Formula, Symmetry, Case, lab value, Theory, Result
monoclinic Ti3VC2N2, "Cm, no. 8", "(010) face, 5.9 Å slab", -, r²SCAN, work function φ 3.69 eV
orthorhombic Ta4VSi, "Amm2, no. 38", -, -, r²SCAN, mean separation ⟨d⟩ between tantalum and its 8 closest neighbors 2.789 angstrom
hexagonal Mg5Zn3, "P63/mcm, no. 193", "aluminum replacing zinc (Al_Zn), substituted fraction x = 1/12", -, GGA-PBEsol, DOS near EF (about ±0.4 eV) 0.361 states/eV per atom
tetragonal BaIr2Sn2, "I4/mmm, no. 139", "(101) face, 4.2 Å slab", -, GGA-PBEsol, surface energy per unit area 0.96 J m⁻²
cubic MnCoSb, "Fm-3m, no. 225", "lead replacing antimony (Pb_Sb) (site 1 of 2), substituted fraction x = 1/8", -, HSE, DOS near EF (about ±0.4 eV) 0.415 states/eV per atom; DOS spin polarization near EF -10.77 %; net magnetic moment of the simulation cell (spin only) 41.98 Bohr magnetons; max. atomic spin moment ms 4.375 Bohr magnetons
cubic CaF2, "Fm-3m, no. 225", "(311) face, 9.8 Å slab", "CaF2 (fluorite, Fm-3m): surface energy 0.45 J/m² (controlled cleavage)", PET-MAD-S 1.6 (machine-learned potential), surface energy per unit area 1.11 J m⁻²
InNbO4, C2/m, "Cd substituting for In, 1 in 6", -, r²SCAN, substitution energy 3.42 eV
cubic AuInCr4S8, "F-43m, no. 216", "neutral gold-on-chromium antisite (Au_Cr), cell size N_atoms = 28", -, SCAN, net magnetic moment of the simulation cell (spin only) 19.05 Bohr magnetons; max. atomic spin moment ms 2.989 Bohr magnetons